With r2SCAN+rVV10 shifted to the HSE06 gap, we obtain for Hg3Tl2Se4 (C2/c, #15) a calculated absorption onset energy minus bandgap of 0.38 eV, a threshold energy for direct absorption of 10 per micrometer of 2.42 eV, a direct optical absorption coefficient α at λ = 589 nm of 0.90 per μm and a η_max of an ideal 0.5 μm thick solar cell (direct transitions only) of 17.8 %.
With r2SCAN shifted to the HSE06 gap, we obtain for Ca2NaSbO (P4/mmm, #123) a calculated absorption onset energy minus bandgap of 0.04 eV, a threshold energy for direct absorption of 10 per micrometer of 2.51 eV, a direct optical absorption coefficient α at λ = 589 nm of 7.0 per μm and a η_max of an ideal 0.5 μm thick solar cell (direct transitions only) of 32.0 %.